Calculated properties

We ran hybrid DFT (HSE06) on the (110) surface of PdTl2F6 (space group Fm-3m) (6.0 Å film) and found that its ionization energy is 8.40 eV.
We ran hybrid DFT (HSE06) on the (100) surface of BeAg2SnSe4 (space group I-4) (8.8 Å film) and found that its ionization energy is 5.43 eV.
We ran hybrid DFT (HSE06) on the monoclinic Cu$_2$HfSe$_4$Tl$_2$ (010) surface (space group C2/m) (3.8 Å thick) and found that its ionization energy is 5.83 eV.
We ran r2SCAN+D3(BJ)-ATM on the (001) surface of BaTiO3 (space group C2/m) (6.0 Å film) and found that its ionization energy is 5.91 eV.
We ran SOGGA on the monoclinic Cd$_3$MgTe$_4$ (010) surface (space group Cm) (11.5 Å thick) and found that its ionization energy is 5.41 eV.
We ran HLE17 on an atomically thin sheet of orthorhombic S$_4$SnZr (space group Pmc2$_1$) (2L) and found that its ionization energy is 8.25 eV.
When the orthorhombic CuS$_2$Y (001) surface (space group P2$_1$2$_1$2$_1$) (12.4 Å thick) is calculated with r2SCAN+D3(BJ)-ATM, the ionization energy is 5.62 eV.
When the (001) surface of FeNb2O6 (space group C2/m) (17.9 Å film) is calculated with DFT (r2SCAN), the ionization energy is 3.66 eV.
We ran HSE06+D3(BJ) on an atomically thin sheet of orthorhombic Br$_2$LuS$_2$Sc (space group Pmm2) (2L) (remark: doubtful) and found that its ionization energy is 7.45 eV.
When an atomically thin sheet of orthorhombic Ge$_2$SeTe (space group Pmc2$_1$) (1-layer) is calculated with rev-vdW-DF2, the ionization energy is 4.55 eV.
We ran r2SCAN+rVV10 on the trigonal As$_2$CoO$_6$ (10$\bar{1}$1) surface (space group P$\bar{3}$1m) (9.1 Å thick) (remark: not the ground state) and found that its ionization energy is 6.80 eV.
We ran HISS on the tetragonal Br$_7$Mn$_2$Rb$_3$ (100) surface (space group I4/mmm) (7.9 Å thick) (remark: not the ground state) and found that its ionization energy is 6.04 eV.
We ran DFT (r2SCAN) on a neutral yttrium monovacancy in a sheet of BrHIY (supercell size: 36 atoms) (remark: doubtful) and found that its ionization energy is 6.09 eV.
We ran DFT (PBEsol) on the tetragonal AgAl$_2$CuSe$_4$ (100) surface (space group I$\bar{4}$2m) (5.6 Å thick) and found that its ionization energy is 5.57 eV.
We ran optB88-vdW on the tetragonal CdS (100) surface (space group P4$_2$/mnm) (10.6 Å thick) and found that its ionization energy is 6.09 eV. Experiment gives CdS (P63mc) an ionisation energy of 7.21 eV.
We ran DFT (PBEsol) on the monoclinic HfO$_6$PbSr$_2$ (010) surface (space group P2$_1$/c) (11.8 Å thick) and found that its ionization energy is 6.13 eV.